{"formula": "Ti3Co4Cu", "sg": "R-3m", "xc": "HSE06 hybrid DFT", "bulk elastic modulus [GPa]": 205}
{"formula": "Cd3 Pb1 Se4", "sg": "Pm-3m", "case": "cell parameters taken from Cd3PbS4", "xc": "r2SCAN meta-GGA", "bulk elastic modulus [GPa]": 105}
{"formula": "Mo1 Ni1 Ti2", "sg": "P4/mmm", "xc": "MACE-MPA-0 (machine-learned potential)", "bulk elastic modulus [GPa]": 138}
{"formula": "HfZr3Sb2As2", "sg": "P3m1", "xc": "r2SCAN meta-GGA", "bulk elastic modulus [GPa]": 115}
{"formula": "Cu1 Fe1 O2", "sg": "C2/m", "xc": "SevenNet-0 (machine-learned potential)", "remark": "doubtful", "bulk elastic modulus [GPa]": 134, "measured": "Cu1 Fe1 O2 (delafossite): bulk modulus = 156 GPa (powder, 3rd-order Birch-Murnaghan fit to 10 GPa, high-pressure XRD)"}
{"formula": "NaSnF2I", "sg": "P21/m", "xc": "PET-MAD-S 1.6 (machine-learned potential)", "bulk elastic modulus [GPa]": 27}
{"formula": "Ga3 Ti2 Zn1", "sg": "Cmmm", "xc": "MACE-MPA-0 (machine-learned potential)", "bulk elastic modulus [GPa]": 113}
{"formula": "Fe3Co2Pt6Ni", "sg": "Amm2", "xc": "EAM (force field)", "bulk elastic modulus [GPa]": 220}
{"formula": "pyrite-type RuSe2", "xc": "rev-vdW-DF2", "bulk elastic modulus [GPa]": 146}
{"formula": "Ca3 Ga3 Ge2 Pd1", "sg": "P-62m", "xc": "PET-OMAD-S (machine-learned potential)", "bulk elastic modulus [GPa]": 65}
{"formula": "Ba4 Bi1 Ni1 O8", "sg": "Cmmm", "xc": "SevenNet-0 (machine-learned potential)", "bulk elastic modulus [GPa]": 68}
{"formula": "ordered Mg0.5Cd0.5Se", "sg": "P-3m1", "xc": "MACE-MPA-0 (machine-learned potential)", "bulk elastic modulus [GPa]": 62}
{"formula": "Sc4GaC2Bi", "sg": "P-6m2", "xc": "DFT (PBEsol)", "bulk elastic modulus [GPa]": 96}
{"formula": "Ru7 V1", "sg": "Fm-3m", "xc": "MACE-MPA-0 (machine-learned potential)", "bulk elastic modulus [GPa]": 299}
{"formula": "Pd1 Se1 Sn1 Te3", "sg": "P3m1", "xc": "DFT (PBEsol)", "bulk elastic modulus [GPa]": 62}
{"formula": "Al1 La1 Ni1", "sg": "C2/m", "xc": "DFT (PBEsol)", "bulk elastic modulus [GPa]": 73}
{"formula": "Al1 As1 B5 P5", "sg": "P3m1", "xc": "PET-OMAD-S (machine-learned potential)", "bulk elastic modulus [GPa]": 134}
{"formula": "YCo2As2", "sg": "I4/mmm", "xc": "DFT-LDA", "bulk elastic modulus [GPa]": 147}
{"formula": "Fe1 Ru1 Sn1 Zr1", "sg": "F-43m", "xc": "DFT (PBEsol)", "bulk elastic modulus [GPa]": 200}
{"formula": "I1 N1 Sr2", "sg": "R-3m", "xc": "r2SCAN meta-GGA", "bulk elastic modulus [GPa]": 46}
{"formula": "Al1 As1 Ga3 P3", "sg": "Pmm2", "xc": "PET-MAD-S 1.6 (machine-learned potential)", "bulk elastic modulus [GPa]": 75}
{"formula": "Ti2CoCu", "sg": "I4/mmm", "xc": "DFT (PBEsol)", "bulk elastic modulus [GPa]": 153}
{"formula": "Y6As2P3Te", "sg": "C2/m", "xc": "DFT (PBEsol)", "bulk elastic modulus [GPa]": 85}
{"formula": "Ag4 Pd1 Zn4", "sg": "I4/mmm", "xc": "DFT (PBEsol)", "bulk elastic modulus [GPa]": 122}
{"formula": "BeCu3Te4", "sg": "P-43m", "xc": "HSE06 hybrid DFT", "bulk elastic modulus [GPa]": 57}
{"formula": "CoAl2SeO8", "sg": "Cmmm", "xc": "SevenNet-l3i5 (machine-learned potential)", "bulk elastic modulus [GPa]": 151}
{"formula": "Al5 Sn1 Sr4", "sg": "Amm2", "xc": "DFT (PBEsol)", "bulk elastic modulus [GPa]": 34}
{"formula": "Mg1 Se3 Te1 Zn3", "sg": "Imm2", "xc": "PET-OMAD-S (machine-learned potential)", "bulk elastic modulus [GPa]": 53}
{"formula": "Ga5 In2 P6 Sb1", "sg": "R3m", "xc": "PET-OMat-S (machine-learned potential)", "bulk elastic modulus [GPa]": 63}
{"formula": "ordered Zn0.25Cd0.75Te", "sg": "Pm-3m", "xc": "PET-OMat-S (machine-learned potential)", "bulk elastic modulus [GPa]": 46}
{"formula": "Ga1 Mn1 Sc1", "sg": "P4/nmm", "xc": "DFT-LDA", "bulk elastic modulus [GPa]": 98}
{"formula": "InSiO3", "sg": "P-31m", "case": "on the lattice of InGeO3", "xc": "SevenNet-l3i5 (machine-learned potential)", "bulk elastic modulus [GPa]": 78}